crystal  space group  system  functional  average volume per atom [Å³ per atom]
monoclinic MoFe3B4  Cc, monoclinic  -  PBEsol  8
Nb4Ta3Mo2  P-3m1  at 2 GPa  r2SCAN+SOC  17